{"formula": "monoclinic GeSi₁₁", "sg": "No. 8", "case": "biaxially strained by +3.6% in the (001) plane", "xc": "HSE06@PBE", "calculated smallest valence-to-conduction band gap at the same k-point [eV]": 1.160}